Simulation summary

Crystal; Case; Theory; Remark; ¹⁷⁷Hf principal hyperfine coupling constant (smallest in magnitude) [MHz]; ¹⁷⁷Hf HFC principal value Aii (second largest in magnitude) [MHz]; ¹⁷⁷Hf HFC principal value Aii (greatest in magnitude) [MHz]
baddeleyite-type HfO₂; Nᵢ-Ti_Hf pair, charge 0, spin 1/2, about C1 symmetry, nucleus: Hf with 6 O at 2.03 to 2.25 Å and 1 N at 2.24 Å, 2.24 Å from the atom with the most spin; HSE; "hardly checked against measurements for such a metal; this charge is never the stable one; the isotropic part lacks core polarization"; 14.7; 15.2; 21.6